ULaKS$_{4}$ (space group Imma, orthorhombic) by r²SCAN+rVV10 → heat of formation -2.0 eV/atom
Zn$_{3}$MgCa$_{2}$ (space group R-3m, rhombohedral) by r²SCAN → unscreened Drude plasma energy 5.66 eV, lowest principal unscreened plasma frequency 5.34 eV, lowest plasmon excitation energy 11.22 eV, plasmonic FOM (−Re ε/Im ε) at 633 nm 1.7, absorptance averaged over the solar spectrum in the opaque limit 22 %, VLT (10 nm film) 39 %
Pt$_{3}$Ta$_{2}$Se$_{8}$ (space group Pbam, orthorhombic) by r²SCAN → mean atoms-in-molecules (AIM) basin volume for Pt 20.0 Å^3, mean atoms-in-molecules (AIM) basin volume for Ta 12.8 Å^3, mean atoms-in-molecules (AIM) basin volume for Se 27.2 Å^3
Sn$_{4}$ZnMo (space group I4/mcm, tetragonal) by r²SCAN → elastic stiffness constant C$_{11}$ 149 GPa, elastic stiffness constant C$_{12}$ 34.9 GPa, elastic stiffness constant C$_{13}$ 49.1 GPa, elastic stiffness constant C$_{33}$ 187 GPa, elastic stiffness constant C$_{44}$ 16.4 GPa, elastic stiffness constant C$_{66}$ 53.7 GPa
ZnGd$_{2}$Sb$_{4}$ (space group P-4m2, tetragonal) by r²SCAN+rVV10 → mean atoms-in-molecules (AIM) basin volume for Gd 18.8 Å^3, mean atoms-in-molecules (AIM) basin volume for Zn 16.8 Å^3, mean atoms-in-molecules (AIM) basin volume for Sb 32.3 Å^3
Na5Ni2(CO3)2(PO4)2 (space group Pm) by HSE06 → calculated bandgap 1.2 eV
La6SbP3S2 (space group C2/m) by r²SCAN+rVV10 → plasma frequency 3.43 eV, rms electron group velocity at E$_{F}$ 6.37 ×10⁵ m/s, product of resistivity and mean free path 27.3 ×10⁻¹⁶ Ω m², ω$_{p}$,min 3.29 eV, max. plasma freq. 3.52 eV, product of bulk resistivity and mean free path (ρ$_{0λ}$) along the optimal axis 26.1 ×10⁻¹⁶ Ω m²
Ho2Te4O11 (space group C2/c) by r²SCAN (remark: 4f levels left out) → convex hull distance ΔE$_{hull}$ 0.0 meV per atom, ρ 6.91 g cm⁻³, formation energy per atom including spin-orbit coupling -2.000 eV/atom